* Pa1 Rb2 Sc2 Se6 (C2/m): r2SCAN+rVV10 magnetisation 0.035 T
* Mg7 Pd4 Sr3 (C2/m): r2SCAN meta-GGA mean Bader charge (Sr) 1.29 e, mean Bader charge (Mg) 1.14 e, mean Bader charge (Pd) -2.96 e